Simulation summary

1. Mn2Pd9Zn (P4/mmm): DFT (r2SCAN) states at the Fermi level 0.89 per eV per atom
2. Ca4PuH10 (R-3m, rhombohedral): hybrid DFT (HSE06) calculated band gap 0.00 eV
3. Tl3Sm2HoTe6 (C2/m, monoclinic): hybrid DFT (HSE06) (remark: 4f levels left out) calculated least direct gap 1.67 eV, calculated band gap with spin-orbit coupling 0.81 eV, calculated least direct gap with spin-orbit coupling 1.45 eV
4. Ba2La2Co4O11 (P2/m, monoclinic): r²SCAN+U elastic constant (C44) 91.0 GPa, elastic constant (C55) 67.0 GPa, elastic constant (C66) 73.8 GPa, elastic constant (C15) -0.9 GPa, elastic constant (C25) -0.2 GPa, elastic constant (C35) -0.5 GPa
5. CeNi2P2 (I4/mmm, tetragonal): DFT (r2SCAN) plasma frequency 2.66 eV, rms Fermi velocity 2.96 ×10⁵ m/s, resistivity times mean free path 21.7 ×10⁻¹⁶ Ω m², lowest plasma frequency 2.56 eV, highest plasma frequency 2.84 eV, resistivity times mean free path along best axis 21.0 ×10⁻¹⁶ Ω m²
6. LiNb13O33 (C2/m, monoclinic): DFT (r2SCAN) field gradient Vzz (Li) 0.195 ×10²¹ V/m², field gradient's asymmetry (Li) 0.50, quadrupole coupling size (Li) 0.189 MHz, highest NQR line (Li) 0.098 MHz
7. TaNb6W (P4/mmm, tetragonal): DFT (r2SCAN) plasma frequency 7.97 eV, rms Fermi velocity 6.00 ×10⁵ m/s, resistivity times mean free path 4.95 ×10⁻¹⁶ Ω m², lowest plasma frequency 7.85 eV, highest plasma frequency 8.22 eV, resistivity times mean free path along best axis 4.79 ×10⁻¹⁶ Ω m²
8. Tl2HgF8 (C2/m, monoclinic): DFT (r2SCAN) electron mass (at 2° from [10−1]) 0.34 m_e, electron mass (along b) 0.41 m_e, electron mass (at 25° from the normal to the ab plane) 0.48 m_e